Calculated properties

Compound, Case, Theory, Remark, E_HOMO − E_vac (atom side) [eV], E_LUMO vs. vacuum level on the side with the atom [eV]
single Pb atom on free-standing monolayer 1H-MoSe₂ with one Se of the top layer substituted by O, "binding site reached from above, in-plane periodic sheet, 81 atoms per cell excluding the adatom", HSE06+rVV10 on r2SCAN+rVV10 geometries, -, -4.28, -3.82
"one Ta atom on free-standing monolayer 1H-MoS2 with two S vacancies, one in each face and as close as they can be, at 2% biaxial tension", "where it lands, in a periodic sheet of 79 atoms", r2SCAN+rVV10, -, -5.27, -4.63
"one Li atom on free-standing pristine monolayer WSe₂ in the 1H phase, under 6% biaxial tension", "adsorption site, 81-atom periodic sheet", HSE06+rVV10 on r2SCAN+rVV10 geometries, the spin state depends on the k-mesh, -4.43, -4.15
single Cd atom on free-standing monolayer 1H-WSe₂ with one Se of the top layer substituted by O, "binding site reached from above, in-plane periodic sheet, 81 atoms per cell excluding the adatom", r2SCAN+rVV10, -, -5.31, -3.77
"lone Na atom on unsupported monolayer 1H-MoS₂ with one S vacancy on the upper face, under 6% in-plane biaxial tension", "binding site reached from above, in-plane periodic sheet, 80 atoms per cell excluding the adatom", r2SCAN+rVV10, -, -5.33, -4.87
single Sr atom on freestanding 1H-MoSe₂ monolayer with two adjacent Se column vacancies (four Se atoms missing), "adsorption site, 77-atom periodic sheet", HSE06+rVV10 on r2SCAN+rVV10 geometries, -, -4.79, -3.98
Re adatom on a free-standing 1T-HfSe₂ monolayer containing a single top-layer Se vacancy, "binding site reached from above, in-plane periodic sheet, 47 atoms per cell excluding the adatom", r2SCAN+rVV10, -, -5.59, -4.91